## titania (anatase), (110) surface, 5.4 Å thick layer
PET-OMat-S+D3(BJ) (machine-learned potential) results
surface energy σ: 1.24 J/m^2
measured: TiO2 (anatase, I41/amd): mean surface energy 0.74 J/m² (anhydrous surface)

## (100) Lu4S5O surface in C2, no. 5, 19.6 Å thick layer
r²SCAN results
surface energy σ: 0.71 J/m^2

## (11-20) AgBaAs surface in P63/mmc, no. 194, 9.0 Å thick layer
optB88-vdW results
remark: doubtful: it includes the strain energy of another functional's geometry
surface energy σ: 0.85 J/m^2

## Ta2NbC3 in P-3m1, (10-10) surface, 5.5 Å film
GGA-PBE results
surface energy σ: 3.24 J/m^2

## (11-20) ordered ZnS0.5Se0.5 surface in R3m, no. 160, 7.8 Å thick layer
PET-OMat-S (machine-learned potential) results
surface energy σ: 0.32 J/m^2

## (11-20) ordered In0.5Ga0.5P0.5Sb0.5 surface in P3m1, no. 156, 6.3 Å thick layer
PET-MAD-S 1.6 (machine-learned potential) results
surface energy σ: 0.38 J/m^2

## (11-20) Hg2La surface in P6/mmm, no. 191, 7.5 Å thick layer
GGA-PBEsol results
surface energy σ: 1.00 J/m^2

## (100) ordered TiSi0.5Ge0.5 surface in C2/m, no. 12, 6.5 Å thick layer
GGA-PBEsol results
surface energy σ: 1.21 J/m^2

## (110) zircon-type lutetium orthophosphate surface in I41/amd, no. 141, 4.8 Å thick layer
GGA-PBEsol results
surface energy σ: 0.99 J/m^2

## (100) α-niobium subcarbide surface in Pnma, no. 62, 16.3 Å thick layer
PET-OMAD-S (machine-learned potential) results
surface energy σ: 2.97 J/m^2

## (001) barium monosilicide surface in Cmcm, no. 63, 4.1 Å thick layer
MACE-MPA-0 (machine-learned potential) results
surface energy σ: 0.43 J/m^2

## (110) ordered Ba0.5Sr0.5O surface in P4/mmm, no. 123, 10.9 Å thick layer
SevenNet-l3i5 (machine-learned potential) results
surface energy σ: 0.32 J/m^2